DFT results

Formula	Space group	Case	Functional	Remark	Electron affinity [eV]
(100)-oriented BeAg2SnS4 surface	I-4, #82	5.6 Å slab	DFT (r2SCAN)	-	3.5
InGaPAs	Pmm2	(010) surface, 6.1 Å film	DFT (r2SCAN)	-	4.8
LuScS2Br2	Pmm2, #25	2D form, 1L	r2SCAN+D3(BJ)	doubtful	4.4
(11-20)-oriented MgBiO3 surface	R-3, #148	11.1 Å slab	hybrid DFT (HSE06)	-	4.3
(010)-oriented ScBi2AlO6 surface	P21/c, #14	11.2 Å slab	DFT (r2SCAN)	-	3.0
KLi2AsBr6	R-3	(11-20) surface, 13.4 Å film	DFT (r2SCAN)	-	4.0
(010)-oriented double perovskite LiLa2SbO6 surface	-	8.6 Å slab	optPBE-vdW	-	3.3
CsKNa2Te2	P-3m1	(10-10) surface, 9.3 Å film	mBEEF	-	2.5
(001)-oriented CoAsTe surface	P213, #198	5.9 Å slab	DFT-PBEsol	-	4.6
WSSe	Pnnm, #58	2D form, 2-layer	rev-vdW-DF2	-	4.0
(100)-oriented ordered GaP0.6Sb0.4 surface	Imm2, #44	8.1 Å slab	DFT-PBEsol	-	4.1
SrCaMgP2	-	(110)-oriented slab, film thickness ~8 Å, plane indexed on the ordered lattice, Ba replacing the outermost Ca atoms	DFT (r2SCAN)	-	1.4
(100)-oriented MgAg2SiTe4 surface	I-42m, #121	15.7 Å slab	DFT-PBEsol	-	4.9
SnGeBi4Te8	-	sheet	N12	-	4.0
NaBi2NbO6	P21/c	(010) surface, 12.1 Å film	GAM	-	2.9
(110)-oriented Cs5HF4 surface	I4/m, #87	20.1 Å slab	hybrid DFT (HSE06)	-	0.5
(11-20)-oriented K2CuIrH6 surface	P-3m1, #164	11.3 Å slab	DFT (r2SCAN)	-	1.8
(010)-oriented Zr2N2O surface	C2/m, #12	8.5 Å slab	DFT (r2SCAN)	-	2.9
RbKSe5	Cm	(010) surface, 21.0 Å film	DFT (r2SCAN)	-	3.5
Zn4O3S	I-42m	(100) surface, 9.6 Å film	HSE12s	-	3.9
(11-20)-oriented ordered Mg0.25Cd0.75S0.25Te0.75 surface	P3m1, #156	6.7 Å slab	DFT (LDA)	-	3.9
PbZrF6	-	(110) film, about 9 Å thick, with H for the outermost F	WC	-	3.1
Mo3S5Te	Cm	sheet, 1 layer	HSE06+D3	doubtful	3.5
(100)-oriented NaAcPb2S4 surface	I4/mmm, #139	14.8 Å slab	hybrid DFT (HSE06)	-	3.0
MgSc2SnO6	-	(10-10)-oriented slab, film thickness ~9 Å, plane indexed on the ordered lattice, Al replacing the outermost Sc atoms	HISS	-	4.5
(010)-oriented TiSiC2 surface	Pmc21, #26	11.9 Å slab	WC	-	3.4
KClF2	R-3m	(11-20) surface, 8.6 Å film	DFT (r2SCAN)	-	3.1
Pt3SeS5	-	sheet	vdW-DF2	doubtful	4.7
CdPSe2S	C2/m, #12	2D form, 1L	rVV10	-	4.5
Tl2HfSe3	P21/m	(010) surface, 7.9 Å film	DFT (LDA)	-	3.7
MgHg3Te4	R3m	(11-20) surface, 6.9 Å film	PBEsol+D3(BJ)	-	3.7
(100)-oriented Zn2TaN3 surface	Cmc21, #36	14.6 Å slab	SCAN	-	3.1